Computed values

RPBE on r²SCAN geometries predicts that the recoil ejection of HfCl from the surface of chlorinated monoclinic HfO2(-111), with 2.3 terminal Cl and 6.9 bridging Cl per nm² (kick along the outward normal to the group HfCl as a whole with ligands that it shared with its neighbours, which has 6 Hf-O, 1 Hf-Cl and 1 Cl-Hf bonds to the surface and whose Hf lies 2.88 Å below the highest atom, 1.31 nm² cell at 0 K) (remark: not checked against measurements) has a frozen-atom removal energy (to take neutral HfCl far away with every atom frozen) of 17.59 eV.